DFT results

When polar orthorhombic (Pca21) HfO2 with Lu on 3.12% of the cation sites and Nb on 3.12% of the cation sites (stress-free, one quasi-random Hf30LuNbO64 cell, single domain, axis 1 the long one and 3 along the polarization as counted from fluorite) is calculated with HSE06 (remark: not checked against measurements), the elastic constant C11 is 366 GPa, the elastic constant C22 is 417 GPa, the elastic constant C33 is 409 GPa, the elastic constant C23 is 132 GPa, the elastic constant C13 is 103 GPa and the elastic constant C12 is 139 GPa.
We ran LDA on wurtzite-structure AlN containing 16.7 at.% magnesium and 16.7 at.% zirconium relative to total cations ((0001) film, +1% biaxial strain, one Al32Mg8Zr8N48 SQS, single-domain) (remark: not checked against measurements) and found that its elastic constant C11 is 292 GPa, its elastic constant C12 is 139 GPa, its elastic constant C13 is 127 GPa, its elastic constant C33 is 190 GPa and its elastic constant C44 is 101 GPa.
We ran r²SCAN+rVV10 on wurtzite-structure GaN containing 4.17 at.% strontium and 4.17 at.% titanium relative to total cations (no applied stress, one SQS realization with cell contents Ga44Sr2Ti2N48, uniformly poled (one domain)) (remark: not checked against measurements) and found that its elastic constant C11 is 326 GPa, its elastic constant C12 is 135 GPa, its elastic constant C13 is 105 GPa, its elastic constant C33 is 350 GPa and its elastic constant C44 is 86 GPa.
When wurtzite AlN with Ca on 16.7% of the cation sites and Ge on 16.7% of the cation sites (stress-free, one quasi-random Al32Ca8Ge8N48 cell, single domain) is calculated with r2SCAN (remark: not checked against measurements), the elastic constant C11 is 302 GPa, the elastic constant C12 is 123 GPa, the elastic constant C13 is 99 GPa, the elastic constant C33 is 292 GPa and the elastic constant C44 is 88 GPa.
When wurtzite GaN alloyed with In at 16.7% of the cation sites ((0001) film, +1% biaxial strain, one Ga40In8N48 SQS, single-domain) is calculated with LDA (remark: not checked against measurements), the elastic constant C11 is 319 GPa, the elastic constant C12 is 119 GPa, the elastic constant C13 is 97 GPa, the elastic constant C33 is 348 GPa and the elastic constant C44 is 87 GPa.
When wurtzite GaN alloyed with Sc at 16.7% of the cation sites ((0001) film, 0% biaxial strain, one Ga40Sc8N48 SQS, single-domain) is calculated with r2SCAN (remark: not checked against measurements), the elastic constant C11 is 316 GPa, the elastic constant C12 is 136 GPa, the elastic constant C13 is 112 GPa, the elastic constant C33 is 309 GPa and the elastic constant C44 is 85 GPa.
We ran HSE06 on wurtzite AlN with Er on 33.3% of the cation sites (stress-free, one quasi-random Al32Er16N48 cell, single domain) (remark: not checked against measurements) and found that its elastic constant C11 is 266 GPa, its elastic constant C12 is 132 GPa, its elastic constant C13 is 123 GPa, its elastic constant C33 is 228 GPa and its elastic constant C44 is 82 GPa.
When wurtzite GaN alloyed with Sc at 25% of the cation sites ((0001) film, 0% biaxial strain, one Ga36Sc12N48 SQS, single-domain) is calculated with r²SCAN+rVV10 (remark: not checked against measurements), the elastic constant C11 is 302 GPa, the elastic constant C12 is 143 GPa, the elastic constant C13 is 121 GPa, the elastic constant C33 is 269 GPa and the elastic constant C44 is 81 GPa.